Crystal & Space group & Functional & Remark & Mixing energy relative to Ga$_6$PAs$_2$Sb$_3$ and Al$_6$PAs$_2$Sb$_3$ in the Cm structure [meV/atom] \\
\hline
Al$_3$Ga$_3$PAs$_2$Sb$_3$ & No. 8 & DFT (LDA) & doubtful: it includes the strain energy of another functional's geometry & 20.72 \\